DFT results

A freestanding 1.08-nm-diameter nanowire oriented along the [100] direction of ScAl (Pm3̄m) (16 atoms/cell, cell formula Al₈Sc₈) was studied in RPBE on rescaled r²SCAN geometries (remark: functionals differ widely on its moments; its moments gain little, and may vanish with more k-points), where its Fermi-level DOS per atom equals 0.709 states/(eV atom).
the gas-phase dissociation In(OH)(Me-amd)2 → In(OH)(Me-amd) + Me-amd (Me-amd: N,N'-dimethylacetamidinato) was studied in ωB97M-V//ωB97X-D3(BJ) (remark: not checked against measurements), where its bond cleavage energy at 0 K equals 3.30 eV.
Within DFT (r2SCAN), BP (F-43m) with Ge on 1.56% of the P sites (6.7×10²⁰ cm⁻³) (periodic array of neutral dopants, at the undoped r2SCAN lattice) (remark: not checked against measurements) is found to have a spin-orbit-induced change in the band-filling energy E_v − E_F of the undoped host at equivalent rigid-band hole doping of 0.013 eV.
perovskite BaTiO3 with 2 Y for Ba and 2 Al for Ti in 8 formula units (one quasi-random cell, stress-free, space group Cm, pseudocubic axes a ≤ b ≤ c) was studied in DFT (LDA) (remark: not checked against measurements), where its a equals 3.869 Å, its unit-cell dimension b equals 3.869 Å, its lattice constant c equals 3.929 Å, its volume per f.u. equals 58.81 Å^3, its average cation–anion–cation bond angle between linked octahedra equals 172.0 ° and its maximum deviation from 90° of the angles between lattice vectors equals 0.2 °.